Sr4Ni (Pm-3m, cubic)
functional: DFT (r2SCAN)
electrons per atom (filled shells, Ni 3d): 9.2
band centre from the Fermi level (filled shells, Ni 3d): -1.23 eV

CoTi(PO4)2 (P1)
functional: r2SCAN+U
electrons per atom (filled shells, O 2p): 5.0
band centre from the valence band top (filled shells, O 2p): -4.45 eV

Sc2Zn16In (R3m, rhombohedral)
functional: DFT (r2SCAN)
electrons per atom (filled shells, In 5p): 3.6
band centre from the Fermi level (filled shells, In 5p): -3.79 eV

ZrCoIrIn (F-43m, cubic)
functional: DFT (r2SCAN)
electrons per atom (filled shells, In 5s): 1.1
band centre from the Fermi level (filled shells, In 5s): -6.82 eV
electrons per atom (filled shells, In 5p): 2.5
band centre from the Fermi level (filled shells, In 5p): -3.40 eV

Rh2InTe (P2_1/c, monoclinic)
functional: DFT (r2SCAN)
electrons per atom (filled shells, Te 5s): 1.7
band centre from the Fermi level (filled shells, Te 5s): -12.85 eV
electrons per atom (filled shells, Te 5p): 3.8
band centre from the Fermi level (filled shells, Te 5p): -5.03 eV

Ca2Pd2In (Cmmm, orthorhombic)
functional: DFT (r2SCAN)
electrons per atom (filled shells, Pd 4d): 9.6
band centre from the Fermi level (filled shells, Pd 4d): -2.88 eV
electrons per atom (filled shells, In 5s): 1.6
band centre from the Fermi level (filled shells, In 5s): -5.31 eV
electrons per atom (filled shells, In 5p): 2.5
band centre from the Fermi level (filled shells, In 5p): -1.80 eV

lead titanium oxide (C2/m, monoclinic)
functional: r2SCAN+rVV10
electrons per atom (filled shells, O 2p): 4.9
band centre from the valence band top (filled shells, O 2p): -2.90 eV

Hg2CrTa2Se6 (C2/m, monoclinic)
functional: r2SCAN+rVV10
electrons per atom (filled shells, Hg 5d): 10
band centre from the Fermi level (filled shells, Hg 5d): -5.85 eV
electrons per atom (filled shells, Cr 3d): 4.9
band centre from the Fermi level (filled shells, Cr 3d): -2.80 eV
electrons per atom (filled shells, Ta 5d): 3.7
electrons per atom (filled shells, Se 4p): 4.4

germanium triphosphide (Pmm2, orthorhombic)
functional: DFT (r2SCAN)
electrons per atom (filled shells, Ge 4s): 1.5
band centre from the Fermi level (filled shells, Ge 4s): -8.52 eV
electrons per atom (filled shells, Ge 4p): 2.4
band centre from the Fermi level (filled shells, Ge 4p): -4.98 eV
electrons per atom (filled shells, P 3p): 3.3
band centre from the Fermi level (filled shells, P 3p): -4.73 eV

MnTaSe4 (P2/m)
functional: r2SCAN+rVV10
electrons per atom (filled shells, Mn 3d): 5.3
band centre from the Fermi level (filled shells, Mn 3d): -3.61 eV
electrons per atom (filled shells, Ta 5d): 3.6
electrons per atom (filled shells, Se 4p): 4.5
band centre from the Fermi level (filled shells, Se 4p): -3.30 eV

MnAu8Ga2 (P-1)
functional: DFT (r2SCAN)
electrons per atom (filled shells, Ga 4p): 2.5
band centre from the Fermi level (filled shells, Ga 4p): -4.25 eV

HfV2B4 (Immm, orthorhombic)
functional: DFT (r2SCAN)
electrons per atom (filled shells, Hf 5d): 3.1
band centre from the Fermi level (filled shells, Hf 5d): -4.33 eV
electrons per atom (filled shells, V 3d): 3.8
band centre from the Fermi level (filled shells, V 3d): -2.37 eV
electrons per atom (filled shells, B 2p): 2.6
band centre from the Fermi level (filled shells, B 2p): -4.68 eV

Ta2Ni9Ge (P4/mmm)
functional: DFT (r2SCAN)
electrons per atom (filled shells, Ta 5d): 4.1
band centre from the Fermi level (filled shells, Ta 5d): -4.16 eV
electrons per atom (filled shells, Ni 3d): 8.8
band centre from the Fermi level (filled shells, Ni 3d): -2.73 eV
electrons per atom (filled shells, Ge 4s): 1.5
band centre from the Fermi level (filled shells, Ge 4s): -10.10 eV

Ce6ZnSi2S14 (P3, trigonal)
functional: DFT (r2SCAN)
electrons per atom (filled shells, S 3p): 4.7
band centre from the valence band top (filled shells, S 3p): -3.29 eV

La4ScTe7 (Cm, monoclinic)
functional: r2SCAN+rVV10
electrons per atom (filled shells, La 5d): 1.9
electrons per atom (filled shells, La 4f): 0.2
band centre from the Fermi level (filled shells, La 4f): -2.51 eV
electrons per atom (filled shells, Sc 3d): 1.7
band centre from the Fermi level (filled shells, Sc 3d): -3.13 eV
electrons per atom (filled shells, Te 5s): 1.7

Sc6AuAl3 (P2_1/m, monoclinic)
functional: DFT (r2SCAN)
electrons per atom (filled shells, Sc 3d): 1.9
band centre from the Fermi level (filled shells, Sc 3d): -1.47 eV
electrons per atom (filled shells, Au 5d): 9.5
band centre from the Fermi level (filled shells, Au 5d): -5.24 eV
electrons per atom (filled shells, Al 3p): 2.6
band centre from the Fermi level (filled shells, Al 3p): -2.20 eV

La4CoPd3 (Pmm2, orthorhombic)
functional: DFT (r2SCAN)
electrons per atom (filled shells, Pd 4d): 9.2
band centre from the Fermi level (filled shells, Pd 4d): -3.39 eV

ordered Sn2.5Ge0.5Sb2 (I4/mmm, tetragonal)
functional: r2SCAN+rVV10
electrons per atom (filled shells, Sn 5s): 1.6
band centre from the Fermi level (filled shells, Sn 5s): -6.89 eV
electrons per atom (filled shells, Sn 5p): 2.3
band centre from the Fermi level (filled shells, Sn 5p): -3.50 eV
electrons per atom (filled shells, Ge 4s): 1.6
band centre from the Fermi level (filled shells, Ge 4s): -7.88 eV

LiBaAlAs2 (C2/m, monoclinic)
functional: DFT (r2SCAN)
electrons per atom (filled shells, Ba 5p): 6.0
band centre from the valence band top (filled shells, Ba 5p): -13.58 eV
electrons per atom (filled shells, Al 3p): 1.9
electrons per atom (filled shells, As 4s): 1.6
band centre from the valence band top (filled shells, As 4s): -10.21 eV
electrons per atom (filled shells, As 4p): 4.5

Ir3In7 (Im-3m)
functional: DFT (r2SCAN)
electrons per atom (filled shells, Ir 5d): 8.2
band centre from the Fermi level (filled shells, Ir 5d): -2.29 eV
electrons per atom (filled shells, In 5s): 1.1
band centre from the Fermi level (filled shells, In 5s): -5.46 eV
electrons per atom (filled shells, In 5p): 1.9
band centre from the Fermi level (filled shells, In 5p): -3.36 eV

Li2PbGeS4 (I-42m)
functional: DFT (r2SCAN)
electrons per atom (filled shells, S 3p): 4.8
band centre from the valence band top (filled shells, S 3p): -1.92 eV

LaPtCuGa5 (Imm2)
functional: DFT (r2SCAN)
electrons per atom (filled shells, La 5d): 2.1
band centre from the Fermi level (filled shells, La 5d): -2.75 eV
electrons per atom (filled shells, La 4f): 0.2
band centre from the Fermi level (filled shells, La 4f): -1.55 eV
electrons per atom (filled shells, Pt 5d): 8.9
band centre from the Fermi level (filled shells, Pt 5d): -4.24 eV

KY(CN2)2 (Pbcn, orthorhombic)
functional: DFT (r2SCAN)
electrons per atom (filled shells, K 3p): 6.0
band centre from the valence band top (filled shells, K 3p): -12.37 eV
electrons per atom (filled shells, Y 4d): 1.3
band centre from the valence band top (filled shells, Y 4d): -3.44 eV
electrons per atom (filled shells, C 2p): 1.9
band centre from the valence band top (filled shells, C 2p): -4.32 eV

Ra2CuAmO6 (I4/mmm)
functional: r2SCAN+U
electrons per atom (filled shells, O 2p): 4.9
band centre from the valence band top (filled shells, O 2p): -2.37 eV

Ni8Si2Sb (C2/m, monoclinic)
functional: DFT (r2SCAN)
electrons per atom (filled shells, Ni 3d): 8.9
band centre from the Fermi level (filled shells, Ni 3d): -1.95 eV
electrons per atom (filled shells, Si 3p): 3.2
band centre from the Fermi level (filled shells, Si 3p): -4.58 eV
electrons per atom (filled shells, Sb 5s): 1.6
band centre from the Fermi level (filled shells, Sb 5s): -11.01 eV

LaY2Ni3In3 (Amm2, orthorhombic)
functional: DFT (r2SCAN)
electrons per atom (filled shells, La 5d): 2.5
band centre from the Fermi level (filled shells, La 5d): -2.14 eV
electrons per atom (filled shells, La 4f): 0.2
band centre from the Fermi level (filled shells, La 4f): -1.28 eV
electrons per atom (filled shells, Y 4d): 2.1
band centre from the Fermi level (filled shells, Y 4d): -2.07 eV

ScNb3(PO4)6 (R3)
functional: DFT (r2SCAN)
electrons per atom (filled shells, O 2p): 5.0
band centre from the valence band top (filled shells, O 2p): -2.84 eV

Zr3Cu3Zn8 (Immm)
functional: DFT (r2SCAN)
electrons per atom (filled shells, Zr 4d): 3.6
band centre from the Fermi level (filled shells, Zr 4d): -1.85 eV
electrons per atom (filled shells, Cu 3d): 9.8
band centre from the Fermi level (filled shells, Cu 3d): -3.16 eV
electrons per atom (filled shells, Zn 3d): 9.9
band centre from the Fermi level (filled shells, Zn 3d): -7.43 eV

TiCr2Si6 (C222, orthorhombic)
functional: DFT (r2SCAN)
electrons per atom (filled shells, Ti 3d): 3.3
band centre from the Fermi level (filled shells, Ti 3d): -2.14 eV
electrons per atom (filled shells, Cr 3d): 5.5
band centre from the Fermi level (filled shells, Cr 3d): -2.15 eV
electrons per atom (filled shells, Si 3p): 2.7
band centre from the Fermi level (filled shells, Si 3p): -4.85 eV

Ag5Au6In (Immm, orthorhombic)
functional: DFT (r2SCAN)
electrons per atom (filled shells, Ag 4d): 9.9
band centre from the Fermi level (filled shells, Ag 4d): -4.70 eV
electrons per atom (filled shells, Au 5d): 9.8
band centre from the Fermi level (filled shells, Au 5d): -4.48 eV
electrons per atom (filled shells, In 5s): 1.4
band centre from the Fermi level (filled shells, In 5s): -6.16 eV

La4Ni3Pt (Pmm2)
functional: DFT (r2SCAN)
electrons per atom (filled shells, La 5d): 2.3
band centre from the Fermi level (filled shells, La 5d): -2.12 eV
electrons per atom (filled shells, La 4f): 0.2
band centre from the Fermi level (filled shells, La 4f): -1.76 eV
electrons per atom (filled shells, Ni 3d): 8.9
band centre from the Fermi level (filled shells, Ni 3d): -1.73 eV

Pt7Ga2Sn (I4/mmm, tetragonal)
functional: DFT (r2SCAN)
electrons per atom (filled shells, Pt 5d): 9.0
band centre from the Fermi level (filled shells, Pt 5d): -3.20 eV
electrons per atom (filled shells, Ga 4s): 1.2
band centre from the Fermi level (filled shells, Ga 4s): -7.79 eV
electrons per atom (filled shells, Ga 4p): 2.3
band centre from the Fermi level (filled shells, Ga 4p): -4.21 eV